Calculated properties

* Zr₂RuSi₂ in #127: WC density of states N(E) averaged over approximately EF ± 0.2 eV 0.368 states/eV per atom
* Zr₂S in #164: HSE06 density of states N(E) averaged over approximately EF ± 0.2 eV 0.252 states/eV per atom, avg. Fermi velocity vF 5.297 10⁵ m/s
* MnIrCoGe in #216, at 6 GPa: PBEsol+SOC density of states N(E) averaged over approximately EF ± 0.2 eV 0.291 states/eV per atom, max. atomic spin moment ms 3.256 μ_B, largest magnitude of the atomic orbital moment μL 0.057 μ_B
* Ba₂In in #140: OFR2 density of states N(E) averaged over approximately EF ± 0.2 eV 0.974 states/eV per atom
* La₃In₂ in #71, (010) in-plane biaxial strain of -3.6%, no out-of-plane cell relaxation: PBEsol density of states N(E) averaged over approximately EF ± 0.2 eV 0.800 states/eV per atom, strain energy 26.13 meV atom⁻¹, half-trace of the in-plane stress tensor (compression negative) -4.165 GPa
* Mg2Nb2Ti in I4/mmm, on the lattice of Mg2Hf2Ti: r2SCAN density of states N(E) averaged over approximately EF ± 0.2 eV 1.296 states/eV per atom
* SrMnCuP2 in I-4m2: LDA (remark: not the ground state) density of states N(E) averaged over approximately EF ± 0.2 eV 0.781 states/eV per atom, near-EF spin polarization -26.09 %, max. atomic spin moment ms 2.565 μ_B
* ordered Hf₀.₅Zr₀.₅SeTe in #164: r2SCAN+rVV10 density of states N(E) averaged over approximately EF ± 0.2 eV 0.213 states/eV per atom
* Mn₄HgSTe₄ in #160: PBEsol (remark: not the ground state) density of states N(E) averaged over approximately EF ± 0.2 eV 0.495 states/eV per atom, near-EF spin polarization -55.85 %, max. atomic spin moment ms 4.392 μ_B
* LaAu₂Zn₂ in #139, +1.5% uniaxial deformation along [001], cell otherwise fixed: HSE06 density of states N(E) averaged over approximately EF ± 0.2 eV 0.490 states/eV per atom
* NiCo₂SiGe in #187: r2SCAN density of states N(E) averaged over approximately EF ± 0.2 eV 0.865 states/eV per atom, intraband plasma frequency ωp (isotropic average) 4.133 eV, intraband plasma frequency ωp (E ∥ ab) 4.510 eV, Drude ħω_p (c-axis component) 3.251 eV, ρ × λ (directional average) 10.97 10⁻¹⁶ Ω m², ρλ figure of merit for basal-plane transport 9.602 10⁻¹⁶ Ω m²
* SrPtAl in #189, using the CaPtAl cell parameters: BLYP density of states N(E) averaged over approximately EF ± 0.2 eV 0.496 states/eV per atom
* CrGa₂ in #191: HISS density of states N(E) averaged over approximately EF ± 0.2 eV 0.276 states/eV per atom, near-EF spin polarization -10.41 %, max. atomic spin moment ms 4.164 μ_B
* Heusler TiCu₂Al: r2SCAN+D3(BJ)-ATM density of states N(E) averaged over approximately EF ± 0.2 eV 0.392 states/eV per atom, avg. Fermi velocity vF 5.379 10⁵ m/s
* Cu₇Si in #225, +1% [110] uniaxial strain: PBEsol+D3(BJ) density of states N(E) averaged over approximately EF ± 0.2 eV 0.274 states/eV per atom
* RhIn₂ in #36: MS-B86bl density of states N(E) averaged over approximately EF ± 0.2 eV 0.395 states/eV per atom
* MoCu in #11: SCAN density of states N(E) averaged over approximately EF ± 0.2 eV 0.500 states/eV per atom, avg. Fermi velocity vF 4.749 10⁵ m/s
* ZrTiAg in #129: PBEsol density of states N(E) averaged over approximately EF ± 0.2 eV 0.686 states/eV per atom, G_Hill 40.17 GPa, VRH Young's modulus 107.9 GPa, elastic stiffness c11 163.9 GPa, elastic stiffness c12 63.16 GPa, elastic stiffness c13 109.9 GPa
* WRh in #123: r2SCAN density of states N(E) averaged over approximately EF ± 0.2 eV 0.458 states/eV per atom, avg. Fermi velocity vF 7.555 10⁵ m/s, G_Hill 164.1 GPa, VRH Young's modulus 419.9 GPa, elastic stiffness c11 640.6 GPa, elastic stiffness c12 103.8 GPa
* L10 MnPd: OFR2 (remark: not the ground state) density of states N(E) averaged over approximately EF ± 0.2 eV 0.345 states/eV per atom, near-EF spin polarization -29.63 %, max. atomic spin moment ms 4.012 μ_B; vs measured: MnPd (CuAuI type, P4/mmm): ordered moment = 4.4 μB (for Mn, 298 K, neutron diffraction)
* Ta₄SnC₂P in #187: LAK density of states N(E) averaged over approximately EF ± 0.2 eV 0.388 states/eV per atom
* ZrWSSe3 in P3m1: SCAN density of states N(E) averaged over approximately EF ± 0.2 eV 0.304 states/eV per atom
* Zr₄NiCu in #65: r2SCAN density of states N(E) averaged over approximately EF ± 0.2 eV 0.769 states/eV per atom, intraband plasma frequency ωp (isotropic average) 3.603 eV, ρ × λ (directional average) 15.43 10⁻¹⁶ Ω m²
* MoCuZn in #99: r2SCAN+SOC density of states N(E) averaged over approximately EF ± 0.2 eV 0.497 states/eV per atom